[PET-OMat-S (machine-learned potential)] CdCo4O5 (cadmium cobalt oxide) (I-4m2): elastic constant C44 = 43.68 GPa, Poisson's ratio from the Hill-averaged bulk and shear moduli = 0.393, aggregate compressional wave velocity VP = 5.303 km/s, shear sound speed (polycrystalline) = 2.228 km/s, Debye temperature from elastic constants = 318.2 K
[DFT (PBEsol)] Pb4SSe2Te (Cm), ε_biax = -1.5% in the (100) plane: lattice constant a = 14.62 Å, b lattice parameter = 4.275 Å, c lattice constant = 7.392 Å, volumetric mass density = 8.358 g/cm3, mean nearest-neighbour distance = 3.004 Å, min. Se–1NN distance = 3.022 Å
[PW91] YTaCl8 (yttrium tantalum chloride) (P2) (remark: doubtful: it includes the strain energy of another functional's geometry): enthalpy of formation = -1.73 eV/atom
[vdW-DF2] Ga5AlP5As (Cm), +1% (001) biaxial strain, out-of-plane dimension fixed (remark: doubtful): electron effective mass = 0.25 m_e
[DFT (PBE)] ReSTe (F-43m), +1.5% (001) biaxial strain, out-of-plane dimension fixed: computed energy gap = 0.00 eV
[LDA (VWN)] Sr2RuPbO6 (strontium ruthenium lead oxide) (I4/m): net magnetization = 0.22 μB/atom
[GFN1-xTB (tight binding)] Ti3O (titanium oxide) (P312), +2% (0001) biaxial strain, out-of-plane dimension fixed: mean density of states in a window of roughly ±0.4 eV centred on EF = 2.779 states/eV per atom
[DFT (PBE)] La2Pd3IrGe4 (lanthanum palladium iridium germanide) (P4mm): mean atomic volume = 19.7 Å3/atom